Computed values

1. ordered Sn0.375Si0.125Ge0.5 in Cm, pressurized to 1 GPa: DFT (LDA) D(E) averaged from about 0.2 eV below to about 0.2 eV above EF 0.071 states/eV per atom
2. SnY2CaC in P4/mmm: DFT-PBEsol D(E) averaged from about 0.2 eV below to about 0.2 eV above EF 0.130 states/eV per atom, Hill shear modulus 63.23 GPa, VRH-averaged elastic modulus E 148.3 GPa, second-order elastic constant C11 179.6 GPa, second-order elastic constant C12 33.62 GPa, second-order elastic constant C13 25.65 GPa